Crystal; Space group; System; Method; Remark; Result
SiO2 on Si(110); -; "Si atom (bonded to 4 Si at 2.36 to 2.64 Å; 2.1 Å from the defect's centre; 6.9 Å into the Si from the interface) at a Si vacancy (charge -2; 6.7 Å into the Si from the interface) in a stack"; PBEsol ΔSCF on HSE06 geometries; "atoms' shifts narrowly missed their lab check; one small model of the interface; the frozen core made Si's shifts 12% too large in test molecules"; "core-level Si 2p binding-energy shift (relative to the same atom without the defect) -0.86 eV; initial-state part of the Si 2p shift (relative to the same atom without the defect) -0.68 eV; final-state (screening) part of the Si 2p shift (relative to the same atom without the defect) -0.18 eV"
2H-molybdenum disulfide; -; titanium at an interstitial site; r2SCAN+rVV10 with HSE06 band edges; "a lower state may be missing; less sure for a partly filled d or f shell"; "transition level above valence band (+2/+1) 1.18 eV; transition level below conduction band (+2/+1) 0.30 eV"
bixbyite indium oxide; Ia-3; iron at an interstitial site; hybrid DFT (HSE06); this charge state isn't settled; "distance from the Fe atom to its nearest neighbour, O (charge +3) 1.93 Å; distance from the Fe atom to its nearest neighbour, O (charge +2) 1.97 Å"
atomic Cl adsorbate/IrAl(110) (mixed Al/Ir termination); -; -; detailed balance with unit sticking on RPBE//rev-vdW-DF2; the same calculation in rev-vdW-DF2 missed its lab check on binding energies; "log10 of the desorption rate constant in s⁻¹ (200 °C) -15.2; log10 of the desorption rate constant in s⁻¹ (300 °C) -10.1; log10 of the desorption rate constant in s⁻¹ (400 °C) -6.5"
beta-silicon nitride; P63/m; complex formed by boron replacing silicon and phosphorus replacing silicon, charge -1, spin 1/2, about C1 symmetry, nucleus: Si with 4 N at 1.73 to 1.74 Å, 4.89 Å from the atom with the most spin; DD-PBE0 on HSE06 geometries; "this charge is never the stable one; the isotropic part lacks core polarization"; "isotropic ²⁹Si hyperfine coupling a -33.1 MHz; axial ²⁹Si hyperfine coupling b (A∥ = a + 2b) -1.83 MHz"
an interstitial O2 molecule in amorphous In-Ga-Zn oxide (In:Ga:Zn = 2:1:2); -; at a site beside a void where it rests at charge 0 as a triplet O2 molecule, with O bonded to In at 2.57 Å, and O bonded to no metal; HISS; "a learned potential made the glass; not checked against measurements, and a related check on crystals missed; one site in one model"; "transition level below conduction band (0/-2) 1.04 eV; transition level below conduction band (0/-1) 1.29 eV; transition level below conduction band (-1/-2) 0.79 eV"
4-atom Ta cluster on the Co(0001) surface; -; unreacted with the surface; RPBE; the same calculation in r2SCAN+rVV10 missed its lab check; energy of the heaped or upright form less the flat-lying form 0.74 eV
pre-reactive complex in the gas-phase insertion reaction of TaBr5 with SiF2 to give Ta(SiBrF2)Br4; -; singlet; ωB97M-V//ωB97X-D3(BJ); not checked against measurements; enthalpy at 298 K relative to the separated reactants -41.8 kJ/mol
low-density amorphous InGaZnO4 (5.53 g/cm³); -; "Zn atom (bonded to 5 O; 3.58 Å from the defect) at an O vacancy holding one H (charge -1; as H on metal; the missing O was bonded to 2 In, 1 Ga and 1 Zn; nearest metals Zn at 1.6 Å, In at 2.0 Å, In at 2.7 Å, Ga at 3.3 Å and Zn at 3.4 Å)"; DFT (r2SCAN); "not checked against measurements; a learned potential made the glass; metals trap two of the electrons, and in HSE06 such forms are almost never as stable as charge +1; includes a lasting rearrangement of the glass; without the cell's charged background, about 0.2 eV higher per unit of positive charge; with the core hole its sign may differ"; "initial-state Zn 1s binding-energy shift (relative to its element's mean in the defect-free film) -0.69 eV; initial-state Zn 1s binding-energy shift (relative to the same atom without the defect) -0.15 eV"
ferroelectric Pca2_1 Hf0.5Zr0.5O2(111) film sandwiched between Ru(0001) electrodes under short-circuit conditions; -; 6 cation planes thick, ordered alloy, hcp Ru strained to fit the film, abrupt single-domain model, polarization counted from cubic fluorite, with 1/2 O removed for each outermost cation at its top interface, polarized toward the top interface; r2SCAN+rVV10; not checked against measurements; shift of the top interface's electron barrier from the stoichiometric interface's -0.44 eV
Si (silicon); Fd-3m; (111) cleavage with Be replacing Si atoms at the fracture plane, 1.95 Be per nm² or 1 per 4 primitive cells of the plane, neutral cell, cut between atomic planes 2.36 Å apart; DFT (r2SCAN); -; "rigid separation energy (at a rigid opening of 0.25 Å) 0.232 J/m²; rigid separation energy (at a rigid opening of 0.45 Å) 0.601 J/m²; rigid separation energy (at a rigid opening of 0.58 Å) 0.866 J/m²; rigid separation energy (at a rigid opening of 0.65 Å) 1.010 J/m²; rigid separation energy (at a rigid opening of 0.9 Å) 1.504 J/m²; rigid separation energy (at a rigid opening of 1.4 Å) 2.275 J/m²"
Ta2N; P-31m; interstitial Mo; optB86b-vdW on r2SCAN geometries; "not checked against measurements; a lower, disordered structure isn't counted; it pushes an atom of N off its site"; solution energy (against bulk Mo) 8.07 eV
coincidence interface of Rh(111) with bcc Ta(110); -; matched at 6:5 surface cells, rotated by 19.5°, Ta strained by -0.4% and -2.4%; DFT (r2SCAN); "not checked against measurements; an idealized interface"; work of cleaving inside the Rh, leaving its interfacial layer attached 3.47 J/m²
alpha-quartz SiO2; P3221; As on Si's site next to P on Si's site, charge +1, spin 1/2, about C1 symmetry, nucleus: O with 1 Si at 1.64 Å and 1 As at 1.72 Å, 1.72 Å from the atom with the most spin; hybrid DFT (HSE06); this charge is never the stable one; net p spin on the atom (in its PAW sphere) 0.030 electrons
a-HfO2 with a surface OH coverage of 6.7 per nm²; -; "reaction [C4H10O3Si]H* + HfCp(NMe2)3 → [C4H10O3Si]Hf(C5H5)(NMe2)2* + HNMe2 (HfCp(NMe2)3 = (cyclopentadienyl)tris(dimethylamido)hafnium) at a full inhibitor layer of butyltrihydroxysilane (bound by Si(nBu)(OH)3 + OH* → SiC4H11O3* + H2O; 4.2 per nm²), less one molecule per cell,, 1.19 nm² cell"; r2SCAN+rVV10; "an unconfirmed saddle; one patch of a glass that a learned potential made; the reference layer relaxed to a lower form"; "reacting H-N distance at the transition state 1.28 Å; reacting Hf-O distance at the transition state 3.80 Å; reacting O-H distance at the transition state 1.23 Å; reacting Hf-N distance at the transition state 2.20 Å"
Cl substituting for one Si atom at a depth of 4.5 Å in Mo/Si-terminated tetragonal MoSi2(110); -; -; r2SCAN+rVV10 on rescaled rev-vdW-DF2 geometries; the same calculation in rev-vdW-DF2 missed its lab check on pure metals; substitution energy (Cl taken from gaseous HCl minus ½ H2, Si returned to solid Si) 4.25 eV